DFT-PBEsol predicts that cobalt impurity at the Σ5 (210)[001] symmetric tilt boundary in fcc copper (1.17 solute atoms per nm²) (remark: the same calculation in r2SCAN missed its lab check; the solute's site lies off the boundary plane) has a ΔE_seg of the lowest-energy segregation site vs. the most stable bulk Cu site (negative = favourable) of 0.12 eV.